Simulation summary

Rb3KS2 (P-4m2) was studied in PET-OMat-S (machine-learned potential), where its compression modulus equals 16 GPa. Within r2SCAN meta-GGA, MgTaCu2 intermetallic (Fm-3m, No. 225) is found to have a compression modulus of 143 GPa. Within CHGNet 0.3.0 (machine-learned potential), Mg2VO3 (magnesium vanadium oxide) (C2/m, No. 12) (remark: doubtful) is found to have a compression modulus of 80 GPa. CdHg3TeSe3 (Cm, No. 8) was studied in Stillinger-Weber (force field), where its compression modulus equals 49 GPa. Within DFT (PBEsol), HgHfF6 (R-3) is found to have a compression modulus of 5 GPa. Within PET-MAD-S 1.6 (machine-learned potential), RuIr2Zn6Pd3 (Cmmm) is found to have a compression modulus of 164 GPa. CsZnSbBr5Cl (P1, No. 1) was studied in DFT (PBEsol), where its compression modulus equals 14 GPa. Within DFT (PBEsol), Ti4ZrRh intermetallic (P4/mmm, No. 123) is found to have a compression modulus of 131 GPa. Na3LuBrCl5 (P1) was studied in DFT (PBEsol), where its compression modulus equals 21 GPa. RbCs5P2 (P3m1) was studied in DFT (PBEsol), where its compression modulus equals 12 GPa. Within PET-OMat-S (machine-learned potential), Pb6SSe4Te (P3m1, No. 156) is found to have a compression modulus of 43 GPa. Within PET-OMAD-S (machine-learned potential), La2YSnN (lanthanum yttrium tin nitride) (P4/mmm, No. 123) is found to have a compression modulus of 73 GPa. Within PET-OMat-S+D3(BJ) (machine-learned potential), Al4S4IClBr2 (P1) is found to have a compression modulus of 13 GPa. RbY2TlS4 (rubidium yttrium thallium sulfide) (P-6m2, No. 187) was studied in DFT (PBEsol), where its compression modulus equals 49 GPa. Within DFT (PBEsol), ordered Ir2Ge0.5Si0.5 (P4/mmm, No. 123) is found to have a compression modulus of 262 GPa. Within MACE-MPA-0 (machine-learned potential), Ag4AuSn intermetallic (C2, No. 5) is found to have a compression modulus of 72 GPa. Within DFT (PBEsol), ordered Mg0.5Zn0.5Se (R-3m, No. 166) is found to have a compression modulus of 73 GPa. KTlCu2BrCl3 (P1) was studied in DFT (PBEsol), where its compression modulus equals 13 GPa. Within MACE-MPA-0 (machine-learned potential), SrLaPt2Ga2 intermetallic (P-3m1, No. 164) is found to have a compression modulus of 62 GPa. Within HISS, ScPbIO6 (P312, No. 149) is found to have a compression modulus of 100 GPa. Within PET-MAD-S 1.6 (machine-learned potential), ordered Hf0.5Ti0.5Ir3 (Fm-3m, No. 225) is found to have a compression modulus of 255 GPa. Within PET-OMat-S (machine-learned potential), Fe2CoZn intermetallic (P4mm, No. 99) (remark: doubtful: it relaxed to a cell whose proportions differ from the given one's by over 8%) is found to have a compression modulus of 138 GPa. Within DFT (PBEsol), ordered BeS0.5Te0.5 (I-42d, No. 122) is found to have a compression modulus of 76 GPa. Sr3Ag2Cu2P4 (strontium silver copper phosphide) (P-3m1, No. 164) was studied in DFT (PBEsol), where its compression modulus equals 71 GPa. ordered Mg0.75Zn1.25Ge (P-43m, No. 215) was studied in HSE06 hybrid DFT, where its compression modulus equals 62 GPa. ZnPSeS2 (C2/m, No. 12) was studied in PET-OMAD-S+D3(BJ) (machine-learned potential), where its compression modulus equals 43 GPa. Sr2Ag3In (Cm) was studied in PET-MAD-S 1.6 (machine-learned potential), where its compression modulus equals 40 GPa. ScHfAl4 (F-43m) was studied in DFT (PBEsol), where its compression modulus equals 109 GPa. Zr2GeSi2 (C2/c, No. 15) was studied in DFT (PBEsol), where its compression modulus equals 131 GPa. Within PET-OMAD-S (machine-learned potential), HfTaN (hafnium tantalum nitride) (Cmmm, No. 65) is found to have a compression modulus of 227 GPa. Ag2Ni5 intermetallic (I4/mmm, No. 139) was studied in DFT (PBEsol), where its compression modulus equals 180 GPa. Cu5InTe (copper indium telluride) (P4/mmm, No. 123) was studied in DFT (PBEsol), where its compression modulus equals 107 GPa.